Simulation summary

When Ag2PaSe4Tl2 (C2/m, No. 12) is calculated with r2SCAN+rVV10, the NN Ag–Se separation is 2.66 Å, the NN Pa–Se separation is 2.88 Å and the NN Tl–Se separation is 3.16 Å.
We ran r2SCAN+U on K2CuCoF6 (P4/mmm) and found that its NN Cu–F separation is 1.96 Å, its NN Co–F separation is 2.03 Å and its NN K–F separation is 2.81 Å.
When HfNb2In (Imm2) is calculated with r2SCAN meta-GGA, the first-neighbor distance r(Nb–Nb) is 2.74 Å, the NN Hf–Nb separation is 2.88 Å and the NN Nb–In separation is 2.99 Å.
We ran r2SCAN+rVV10 on AlBr3CuI (P1, No. 1) and found that its NN Al–Br separation is 2.32 Å, its NN Cu–Br separation is 2.46 Å and its NN Al–I separation is 2.54 Å.
When GeSbTe (Pnna) is calculated with r2SCAN+rVV10, the NN Ge–Te separation is 2.58 Å and the NN Ge–Sb separation is 2.66 Å.
When InGeF3 (P21) is calculated with r2SCAN+rVV10, the NN Ge–F separation is 1.84 Å and the NN In–F separation is 2.48 Å.
When As3CTe4Y8 (R-3m, No. 166) is calculated with r2SCAN+rVV10, the NN Y–C separation is 2.62 Å, the NN Y–As separation is 2.82 Å and the NN Y–Te separation is 3.08 Å.
We ran r2SCAN meta-GGA on FeIrSi2Y2 (P-4m2, No. 115) and found that its NN Fe–Si separation is 2.40 Å, its NN Ir–Si separation is 2.40 Å and its NN Y–Fe separation is 2.96 Å.
When CeTcIrSi2 (I-4m2) is calculated with r2SCAN meta-GGA, the NN Ir–Si separation is 2.40 Å, the NN Tc–Si separation is 2.40 Å and the NN Ce–Tc separation is 3.23 Å.
We ran r2SCAN meta-GGA on IrO6RhSr2 (C2/m, No. 12) and found that its NN Ir–O separation is 1.98 Å, its NN Rh–O separation is 2.04 Å and its NN Sr–O separation is 2.41 Å.
When Na3TaF8 (C2/c) is calculated with r2SCAN meta-GGA, the NN Ta–F separation is 1.99 Å and the NN Na–F separation is 2.22 Å.
When C6H10Cl6N4Sn (P21/c) is calculated with r2SCAN+rVV10, the NN N–H separation is 1.02 Å, the NN C–H separation is 1.08 Å, the NN H–Cl separation is 2.43 Å and the NN Sn–Cl separation is 2.43 Å.
We ran r2SCAN meta-GGA on monoclinic erbium pentaphosphate and found that its NN P–O separation is 1.46 Å and its NN Er–O separation is 2.25 Å.
When C24H32CdN4O14S2 (P-1, No. 2) is calculated with r2SCAN+rVV10, the NN O–S separation is 1.46 Å and the NN Cd–O separation is 2.29 Å.
When MoZn5 (Cmmm) is calculated with r2SCAN meta-GGA, the first-neighbor distance r(Zn–Zn) is 2.60 Å and the NN Mo–Zn separation is 2.71 Å.
We ran r2SCAN meta-GGA on N6ScY2Zr3 (C2/m, No. 12) and found that its NN Zr–N separation is 2.26 Å, its NN Sc–N separation is 2.33 Å and its NN Y–N separation is 2.39 Å.
We ran r2SCAN meta-GGA on Ga6MgY (P4/mmm, No. 123) and found that its first-neighbor distance r(Ga–Ga) is 2.89 Å, its NN Mg–Ga separation is 2.89 Å and its NN Y–Ga separation is 2.97 Å.
When O9Ra3Tl4 (R32, No. 155) is calculated with r2SCAN meta-GGA, the NN Tl–O separation is 2.22 Å and the NN Ra–O separation is 2.77 Å.
When Fe3Pd5 (P4/mmm, No. 123) is calculated with r2SCAN meta-GGA, the NN Fe–Pd separation is 2.64 Å.
We ran r2SCAN meta-GGA on Co9HfTa2 (R-3m, No. 166) and found that its first-neighbor distance r(Co–Co) is 2.36 Å, its NN Hf–Co separation is 2.74 Å and its NN Ta–Co separation is 2.74 Å.
We ran r2SCAN meta-GGA on BaCuGeSi2Sr (Fmmm, No. 69) and found that its NN Cu–Si separation is 2.35 Å, its NN Cu–Ge separation is 2.40 Å, its NN Ba–Ge separation is 3.41 Å and its NN Sr–Ge separation is 3.41 Å.
When Cr2EuO8Rb (C2/m, No. 12) is calculated with r2SCAN meta-GGA, the NN Cr–O separation is 1.60 Å, the NN Eu–O separation is 2.29 Å and the NN Rb–O separation is 2.95 Å.
We ran r2SCAN+rVV10 on Ba3BeCl18Zr6 (R-3c, No. 167) and found that its NN Be–Zr separation is 2.33 Å, its NN Zr–Cl separation is 2.55 Å and its NN Ba–Cl separation is 3.09 Å.
When La5RhZn2 (Pbam, No. 55) is calculated with r2SCAN meta-GGA, the NN La–Rh separation is 2.64 Å and the NN La–Zn separation is 3.11 Å.